Simulation summary

crystal & symmetry & case & functional & remark & result \\
\hline
MoVTa$_{2}$C$_{2}$ & P3m1, No. 156 & vanadium-site zirconium, 1 out of 4 & r2SCAN+rVV10 & doubtful: it includes the strain energy of another functional's geometry & substitution energy 0.03 eV \\
1T-TiSe2 & P-3m1 & O substituting for Se, 1 in 18 & vdW-DF3-opt1 & - & density of states within about 0.4 eV of the Fermi energy 0.318 states/eV per atom \\